With rev-vdW-DF2, we obtain for Cu_4 cluster on Si(100)-(2×1) with H on both dimer atoms, one apiece (most stable structure located, not reacted with the substrate) (remark: the same calculation in r2SCAN+rVV10 missed its lab check; an atom lies within the surface; rests on an intact structure that is metastable against reacting with the surface; a cluster changed between flat and heaped in this method; the flat form isn't level) an energy per atom relative to the bulk metal of 1.22 eV, a binding energy per atom against free atoms (positive if bound) of 2.38 eV and an energy to split into adsorbed clusters of 2 and 2 atoms of 0.75 eV.